[rev-vdW-DF2] CH3NH* → CH2NH* + H* on Co/Si-terminated CoSi2(110) (remark: this method missed its lab check): E_a from the adsorbed reactant = 0.97 eV
[rev-vdW-DF2] surface decomposition of CH3CH(CH3)N* to CH3C(CH3)N* + H* on the Si termination of NiSi2(111) (remark: this method missed its lab check): E_a from the adsorbed reactant = 0.57 eV
[rev-vdW-DF2] the reaction CH2CHC(O)CHCHCHCH* → CH2CHC(O)CHCHCHC* + H* on Ni(111) (remark: this method missed its lab check; close to its periodic image, so may depend on the cell's size): E_a from the adsorbed reactant = 0.57 eV
[RPBE//rev-vdW-DF2] decomposition of adsorbed Mo(PF2)(PF3)2 to adsorbed Mo(PF3)2 and adsorbed PF2 on the Mo(110) surface: E_a from the adsorbed reactant = 0.45 eV
[RPBE//rev-vdW-DF2] H loss from cyclo[CCHCHCHCH]* to the surface, giving cyclo[CCCHCHCH]* + H*, on Al/Ir-terminated IrAl(110): E_a from the adsorbed reactant = 0.50 eV
[optB88-vdW//rev-vdW-DF2] RhH(PF3)4* → Rh(PF3)4* + H* on Al/Rh-terminated RhAl(110) (remark: the same calculation in rev-vdW-DF2 missed its lab check; further bonds break past the saddle): E_a from the adsorbed reactant = 0.27 eV, transition-state energy relative to the gas-phase reactant = -0.51 eV
[RPBE//rev-vdW-DF2] reaction Ti(N(CH3)2)2Cl* → Ti(N(CH3)2)2* + Cl* on Si-terminated C54-TiSi2(111): E_a from the adsorbed reactant = 0.53 eV
[RPBE//rev-vdW-DF2] surface reaction CH3CH2I_ads → CH2CH2I_ads + H_ads on single-crystal Rh(111) (remark: a reactant or product has no intact minimum; further bonds break past the saddle): E_a from the adsorbed reactant = 0.26 eV, transition-state energy relative to the gas-phase reactant = -0.06 eV